Calculated properties

Formula & System & Functional & Remark & Result \\
\hline
the reaction Ru(CH3)Cp(CO)2* → RuCp(CO)2* + CH3* on Ru(0001) precovered with 6.3 CH3 per nm² & 1.59 nm² cell & harmonic transition-state theory on r²SCAN+rVV10//rev-vdW-DF2 & the same calculation in rev-vdW-DF2 missed its lab check on clean surfaces' barriers; the layer rearranges into a higher form than its reference, and a lower one may exist; the search may have missed a lower arrangement of the layer; any barrier to entering the layer is left out; may be too fast, as any rise to the separated fragments isn't counted & decadic logarithm of the reactive sticking coefficient at 300 °C in the absence of blocking by the layer -0.4 \\
CH3OH* → CH3* + OH* on the Mo(321) surface with 1.2 PhEt nm⁻² preadsorbed & 1.67 nm² cell, PhEt: ethylbenzene & harmonic transition-state theory on optB88-vdW//rev-vdW-DF2 & the same calculation in rev-vdW-DF2 missed its lab check on clean surfaces' barriers; any barrier to entering the layer is left out & decadic logarithm of the reactive sticking coefficient at 300 °C in the absence of blocking by the layer -1.4 \\
the reaction HCOOH* → HCO* + OH* on Ir(211) precovered with 1.6 acac per nm² & 1.82 nm² cell, acac: acetylacetonate & harmonic transition-state theory on r²SCAN+rVV10//rev-vdW-DF2 & the same calculation in rev-vdW-DF2 missed its lab check on clean surfaces' barriers; the layer has a lower arrangement that the search missed; counts from the reactant's rearranged layer; the top may be too high, as its layer is in a higher form than the reactant's; the search may have missed a lower arrangement of the layer; any barrier to entering the layer is left out & decadic logarithm of the reactive sticking coefficient at 300 °C in the absence of blocking by the layer -0.2 \\
the reaction Si3H8* → SiH3SiH2SiH2* + H* on Ni/Si-terminated NiSi(111) precovered with 1.7 CH2CHCH2 per nm² & 1.16 nm² cell & harmonic transition-state theory on rev-vdW-DF2 & this method missed its lab check on clean surfaces' barriers; the saddle has no imaginary mode on a rigid slab; any barrier to entering the layer is left out; the saddle is mainly another motion than the bond's breaking & decadic logarithm of the reactive sticking coefficient at 300 °C in the absence of blocking by the layer -0.3 \\
reaction Mo((CH3)3CN)2(N(CH3)2)2* → Mo((CH3)3CN)2(CH3NCH2)(N(CH3)2)* + H* on Si-terminated tetragonal MoSi2(112) precovered with 4.8 Cl per nm² & slab area 1.65 × 10⁻¹⁴ cm² per cell & harmonic transition-state theory on rev-vdW-DF2 & this method missed its lab check on clean surfaces' barriers; the surface itself rearranges; the layer rearranges into a higher form than its reference, and a lower one may exist; any barrier to entering the layer is left out; may be too fast, as any rise to the separated fragments isn't counted & decadic logarithm of the reactive sticking coefficient at 300 °C in the absence of blocking by the layer -13.1 \\
surface reaction SiH3N(CH3)2* → N(CH3)2* + SiH3* over Si-terminated tetragonal WSi2(112) pre-covered by 18.5 W atoms per square nanometre & slab area 1.24 × 10⁻¹⁴ cm² per cell & harmonic transition-state theory on optB88-vdW//rev-vdW-DF2 & the same calculation in rev-vdW-DF2 missed its lab check on clean surfaces' barriers; the barrier may be too high, as the path starts above the reactants' lowest state; the layer is metastable; may be too fast, as any rise to the separated fragments isn't counted; further bonds break past the saddle & common logarithm of the reaction probability per molecule striking the surface from the gas at 300 °C 0.0 \\
decomposition of N2H4* into NH2NH* and H* over Rh(111) with MeCp preadsorbed at 1.9 × 10¹⁴ cm⁻² & slab area 1.57 × 10⁻¹⁴ cm² per cell & harmonic transition-state theory on rev-vdW-DF2 & this method missed its lab check on clean surfaces' barriers; any barrier to entering the layer is left out & decadic logarithm of the reactive sticking coefficient at 300 °C in the absence of blocking by the layer -0.1 \\